First-principles data

[r2SCAN] InGaZnO4 in a low-density amorphous state at 5.53 g/cm³, In atom (with a share of the trapped electrons; neighbours O at 2.11, 2.13, 2.38 and 2.56 Å; nearest metal In at 2.81 Å; 1.45 Å from the defect) at an O vacancy with one H 2.2 Å away (charge -1; as H on metal; the missing O was bonded to 2 In and 1 Ga; the metals nearest to the vacant site are In at 1.4 Å, In at 1.9 Å, Ga at 2.9 Å, Zn at 3.0 Å and Ga at 3.1 Å) (remark: not checked against measurements; a learned potential made the glass; it may ionize in a larger cell; metals trap two of the electrons, and in HSE06 such forms are almost never as stable as charge +1; without the cell's charged background, about 0.2 eV higher per unit of positive charge; with the core hole its sign may differ): initial-state indium 1s core-electron binding energy minus its mean value in the film without defects = -0.03 eV, ΔE_B(In 1s, initial state) with respect to the same site in the defect-free cell = 0.15 eV
[r2SCAN] amorphous InZnO_x (In/Zn = 2/1), In atom (bonded to 6 O; 3.68 Å from the defect) at an O vacancy with one H 3.8 Å away (charge -1; as H on metal; the missing O was bonded to 3 In and 1 Zn; the metals nearest to the vacant site are Zn at 1.8 Å, In at 1.8 Å, In at 2.2 Å, Zn at 2.9 Å and In at 3.2 Å) (remark: not checked against measurements; a learned potential made the glass; it may ionize in a larger cell; metals trap two of the electrons, and in HSE06 such forms are almost never as stable as charge +1; without the cell's charged background, about 0.2 eV higher per unit of positive charge; with the core hole its sign may differ): initial-state indium 1s core-electron binding energy minus its mean value in the film without defects = 0.00 eV, ΔE_B(In 1s, initial state) with respect to the same site in the defect-free cell = 0.04 eV